| compound | symmetry | theory | remark | net moment [μB per atom] |
|---|---|---|---|---|
| CoSb$_{2}$O$_{6}$ (cobalt(II) antimonate) | P4$_{2}$/mnm, #136 | r2SCAN | - | 0.00 |
| Ca$_{2}$Rh$_{2}$In | P4/mbm, #127 | r2SCAN | - | 0.00 |
| YPtAs | P6$_{3}$/mmc, #194 | PBE | - | 0.00 |
| MgF2 | R-3 | r2SCAN+U | - | 0.00 |
| Ca$_{4}$Gd$_{3}$I$_{17}$ | Cm, #8 | r2SCAN | the magnetic order is undecided | 0.88 |
| scheelite-type europium orthoarsenate | - | r2SCAN+rVV10 | the magnetic order is undecided | 0.00 |
| MgGaSe$_{2}$Br | P6$_{3}$mc, #186 | r2SCAN+rVV10 | - | 0.00 |
| Bi2SiO5 | Cmc21 | r2SCAN+rVV10 | - | 0.00 |